When an In atom (bonded to 5 O at 2.09 to 2.25 Å) in low-density amorphous InGaZnO4 (5.24 g/cm³) (sample 2, generated by quenching, no defect introduced) is calculated with HSE06 on r2SCAN geometries (remark: such values missed their lab check, which had only other elements; a learned potential made the glass), the nuclear quadrupole interaction constant C_Q(¹¹⁵In) is 256 MHz.